{"compound": "grain-boundary F in bcc W, S3 (112)[11̄0] symmetric tilt boundary", "system": "one solute atom per 0.74 nm²", "method": "r2SCAN meta-GGA", "remark": "this method missed its lab check", "segregation energy at the most stable site, relative to a substitutional site in bulk W (negative = favorable segregation) [eV]": -1.15}